Within r2SCAN shifted to the HSE06 gap, the copper manganese zirconium sulfide Cu2MnZrS4 [I-42m] is found to have a calculated absorption onset relative to the band gap of 0.15 eV, a direct absorption onset at α = 10 μm⁻¹ of 2.76 eV, an α_dir(589 nm) of 0.00 per μm and a theoretical maximum power conversion efficiency of a 0.5 μm thick solar cell from direct absorption of 12.3 %. Within r2SCAN+rVV10, C16H19BrFeO3 [P2_1] is found to have an electron DOS effective mass of 17 m0, a 300 K effective density of conduction-band states N_C of 1.8e+21 per cm³, a splitting between the lowest and second-lowest conduction bands of 0.00 eV, a density-of-states mass m_d* for holes of 25 m0, an effective density of states in the valence band at 300 K of 3.1e+21 per cm³ and an energy offset between the first and second valence bands of 0.00 eV.